Simulation summary

- lone Rh atom on free-standing graphene with a six-atom hole made by deleting a single ring, in its adsorbed configuration: r2SCAN+rVV10 (remark: the spin state depends on the k-mesh) Hirshfeld moment of Rh 1.09 μB, net spin moment 2 μB